Calculated properties

Calculations on Rb2NaCaF6 (Fm-3m) (P = 3 GPa) with HSE06 (remark: doubtful: a missing or small moment may come from starting with too little spin, or none) yield an average DOS within approximately ±0.2 eV of the Fermi level of 1.268 states/eV per atom.
With PBEsol, we obtain for NiIn2 (P4/mmm) an average DOS within approximately ±0.2 eV of the Fermi level of 0.518 states/eV per atom, an avg. Fermi velocity vF of 7.326 10⁵ m/s, a shear modulus (VRH average) of 41.89 GPa, a polycrystalline Young's modulus (Hill) of 109.2 GPa, a single-crystal elastic constant C11 of 157.2 GPa and a single-crystal elastic constant C12 of 41.59 GPa.
Calculations on α′-Ag3In (Pm-3m) (sheared by +3.38% between the [001] and [110] axes) with PBEsol yield an average DOS within approximately ±0.2 eV of the Fermi level of 0.295 states/eV per atom, an avg. Fermi velocity vF of 12.14 10⁵ m/s and a shear stress of 0.979 GPa.
Calculations on CrB-type YGe (+1.6% (001) biaxial strain) with vdW-DF3-opt1 yield an average DOS within approximately ±0.2 eV of the Fermi level of 0.488 states/eV per atom, an avg. Fermi velocity vF of 4.624 10⁵ m/s, a strain energy Es of 5.916 meV atom⁻¹ and a ⟨σ∥⟩ (tension positive) of 2.735 GPa.
With PBEsol, we obtain for Sc3Cu2Zn (P4/mmm) (-1% axial strain in the [110] direction) an average DOS within approximately ±0.2 eV of the Fermi level of 0.747 states/eV per atom, a strain energy Es of 0.522 meV atom⁻¹ and a stress along the uniaxial loading direction (positive for tension) of -1.246 GPa.
With HSE06, we obtain for VNi (P21/m) (+1.6% uniaxial strain along [010]) an average DOS within approximately ±0.2 eV of the Fermi level of 0.809 states/eV per atom, an avg. Fermi velocity vF of 3.605 10⁵ m/s, a strain energy Es of 3.074 meV atom⁻¹ and a stress along the uniaxial loading direction (positive for tension) of 4.970 GPa.
With HSE06, we obtain for Zr2Nb4C3 (P-3m1) (cell parameters taken from Ti2Nb4C3) an average DOS within approximately ±0.2 eV of the Fermi level of 0.514 states/eV per atom.
With r²SCAN, we obtain for CaNiLiGa (R3m) (cell parameters taken from SrNiLiGa) an average DOS within approximately ±0.2 eV of the Fermi level of 0.635 states/eV per atom.
Calculations on Hf2BiN (P63/mmc) with PBEsol yield an average DOS within approximately ±0.2 eV of the Fermi level of 0.485 states/eV per atom, a shear modulus (VRH average) of 51.60 GPa, a polycrystalline Young's modulus (Hill) of 138.8 GPa, a single-crystal elastic constant C11 of 195.8 GPa, a single-crystal elastic constant C12 of 144.3 GPa and a single-crystal elastic constant C13 of 107.5 GPa.
Calculations on Pt6ZnSb (Fm-3m) with SG4 yield an average DOS within approximately ±0.2 eV of the Fermi level of 0.611 states/eV per atom, a shear modulus (VRH average) of 71.05 GPa, a polycrystalline Young's modulus (Hill) of 194.1 GPa, a single-crystal elastic constant C11 of 311.6 GPa, a single-crystal elastic constant C12 of 205.5 GPa and a single-crystal elastic constant C44 of 86.36 GPa.
Calculations on ScPd4ZnGa2 (P4/mmm) with r²SCAN+D3(BJ)-ATM yield an average DOS within approximately ±0.2 eV of the Fermi level of 0.463 states/eV per atom.
Calculations on TiMoS3Se (P3m1) (+1.5% axial strain in the [11-20] direction) with LDA yield an average DOS within approximately ±0.2 eV of the Fermi level of 0.386 states/eV per atom.
With r²SCAN, we obtain for MgAgZn2 (P4/mmm) (cell parameters taken from MgPdZn2) an average DOS within approximately ±0.2 eV of the Fermi level of 0.269 states/eV per atom, an avg. Fermi velocity vF of 12.08 10⁵ m/s, a Drude ħω_p (rms average over x, y and z) of 9.019 eV, an in-plane Drude plasma frequency of 9.260 eV, a c-axis Drude plasma frequency of 8.516 eV and a directionally averaged resistivity–mean free path product of 8.267 10⁻¹⁶ Ω m².
With LDA, we obtain for cobalt disilicide (I4/mcm) (P = 4.5 GPa) an average DOS within approximately ±0.2 eV of the Fermi level of 0.334 states/eV per atom.
With HSE06, we obtain for ZnAg5 (P4/mmm) an average DOS within approximately ±0.2 eV of the Fermi level of 0.239 states/eV per atom.
Calculations on YRe2Ga2C (P4/mmm) with r²SCAN+rVV10 yield an average DOS within approximately ±0.2 eV of the Fermi level of 0.418 states/eV per atom.
Calculations on PtSi4C4Sn (P3m1) (ε_biax = +1.5% in the (11-20) plane, all other strains zero) with HSE12s+SOC yield an average DOS within approximately ±0.2 eV of the Fermi level of 0.135 states/eV per atom, a strain energy Es of 8.253 meV atom⁻¹ and a ⟨σ∥⟩ (tension positive) of 6.779 GPa.
With MS2, we obtain for CaMgAgY (F-43m) (+1.2% uniaxial strain along [110]) an average DOS within approximately ±0.2 eV of the Fermi level of 0.782 states/eV per atom and an avg. Fermi velocity vF of 4.241 10⁵ m/s.
With HSEsol+SOC, we obtain for TaMo3CN (Cm) an average DOS within approximately ±0.2 eV of the Fermi level of 0.401 states/eV per atom.
Calculations on MnInAl2 (I4/mmm) with PBEsol+SOC yield an average DOS within approximately ±0.2 eV of the Fermi level of 0.365 states/eV per atom, a max. atomic spin moment ms of 2.105 Bohr magnetons and a largest magnitude of the atomic orbital moment μL of 0.033 Bohr magnetons.
Calculations on CrPdNi4 (F-43m) with MS-PBEl (remark: not the ground state) yield an average DOS within approximately ±0.2 eV of the Fermi level of 1.603 states/eV per atom, a degree of spin polarisation around EF of 17.26 % and a max. atomic spin moment ms of 3.301 Bohr magnetons.
With PBEsol+SOC, we obtain for V2PdGa (P4/mmm) an average DOS within approximately ±0.2 eV of the Fermi level of 0.957 states/eV per atom and an avg. Fermi velocity vF of 3.229 10⁵ m/s.
Calculations on PdAuZn (I4mm) with r²SCAN+SOC yield an average DOS within approximately ±0.2 eV of the Fermi level of 0.292 states/eV per atom and an avg. Fermi velocity vF of 8.959 10⁵ m/s.
With HSE06, we obtain for Sr2PdCuAs2 (P-6m2) an average DOS within approximately ±0.2 eV of the Fermi level of 0.172 states/eV per atom, a shear modulus (VRH average) of 36.60 GPa, a polycrystalline Young's modulus (Hill) of 92.36 GPa, a single-crystal elastic constant C11 of 138.5 GPa, a single-crystal elastic constant C12 of 62.34 GPa and a single-crystal elastic constant C13 of 27.69 GPa.